First-principles data

## tetragonal TaGa2Al (I4/mmm, tetragonal)
r2SCAN+SOC results
cell volume per atom: 15.5 A^3/atom

## trigonal Nb4Ga2BC (P-31m, trigonal)
GGA-PBEsol results
cell volume per atom: 14.5 A^3/atom

## Ga2S2Se (I41md)
r²SCAN results
cell volume per atom: 24.9 A^3/atom

## triclinic W2Mo8AlNi (P-1, triclinic)
r²SCAN results
cell volume per atom: 15.2 A^3/atom